Simulation summary

When slip by [100] on (010) in NiGe (nickel germanide) in Pnma, #62 (1.72 Å gap between the atomic planes sheared past each other, unit cell with b < a < c) is calculated with r2SCAN meta-GGA (remark: not checked against measurements), the γus (normal relaxation only) is 1730 mJ/m², the u_max/u_slip on the γ-line, with relaxation only perpendicular to the slip plane is 0.31 and the ideal shear strength (atoms relaxed only normal to the slip plane) is 16.37 GPa.
When the reaction O-H* + MoCl5 → O-MoCl4* + HCl at a full inhibitor layer of butanoic acid (bound by nPrCOOH + OH* → C4H7O2* + H2O; 4.5 per nm²) on a-Al2O3 with an OH site density of 7.2 sites/nm² (1.11 nm² periodic slab, gas held at 10 Pa) is calculated with transition-state theory on optB88-vdW//r2SCAN+rVV10 (remark: not checked against measurements; from a constrained structure, not a true saddle; one patch of a glass that a learned potential made; the final products' energy is unknown; the slab has a lower form; with estimated vibrations), the base-10 logarithm of the per-site net rate in s⁻¹ at 250 °C, assuming no competing reactions is -33.9, the base-10 logarithm of the per-site net rate in s⁻¹ at 400 °C, assuming no competing reactions is -26.9 and the base-10 logarithm of the per-site net rate in s⁻¹ at 550 °C, assuming no competing reactions is -22.4.